Computed values

crystal	space group	case	functional	remark	bulk modulus B_0 [GPa]	lab value
RuCu4Ag4	I4/mmm	-	PET-OMat-S (machine-learned potential)	-	123	-
Au7Cu	Fmmm	-	r²SCAN	-	154	-
CdHgSSe	R3m	-	Stillinger-Weber (force field)	-	59	-
ordered Sc0.25In0.75N	P-43m	-	LDA	-	149	-
CCo2MgRu	P4/mmm	-	SevenNet-0 (machine-learned potential)	-	166	-
Al2CdO4	R3m	-	GGA-PBEsol	doubtful: the cell is unstable against strain in DFT	181	-
In6C3N2	R-3m	-	GGA-PBEsol	-	113	-
AsS4Sc4	C2/m	-	GGA-PBEsol	-	74	-
CuGa2Te4	P-42m	-	HSE	-	35	-
LuAg4	I4/m	-	HSE	-	85	-
ScGaInYN4	Pm	-	GGA-PBEsol	-	137	-
Ca6OSc2	Fm-3m	-	SevenNet-l3i5 (machine-learned potential)	-	26	-
Ir7Mo	P-6m2	on the lattice of MoCo7	GGA-PBEsol	-	1205	-
AsP3Sc8Te4	R-3m	-	PET-OMAD-S (machine-learned potential)	-	84	-
AuHgY4	P4/mmm	-	MACE-MPA-0 (machine-learned potential)	-	55	-
PdPt2Si4	R-3m	-	MACE-MPA-0 (machine-learned potential)	-	152	-
Fe2Ge2U	I4/mmm	-	MACE-MPA-0 (machine-learned potential)	doubtful: the cell is unstable against strain in DFT	161	-
Mn4NiPd4	I4/mmm	-	MACE-MPA-0 (machine-learned potential)	-	107	-
CoAgSn6	R-3	-	r²SCAN	-	61	-
Al2Ba2InS8V	P-42m	on the lattice of Sr2VInAl2S8	GGA-PBEsol	-	49	-
CdSe	R-3m	-	r2SCAN+D3(BJ)	-	29	CdSe (P63mc): bulk modulus 53 GPa
Al6As5N	R3	-	GFN1-xTB (tight binding)	-	53	-
ordered CaSi0.25Ge0.75	Cm	on the lattice of Sr4SiGe3	r²SCAN	-	24	-
Zr6N6TeS2	P-31m	-	GGA-PBEsol	-	160	-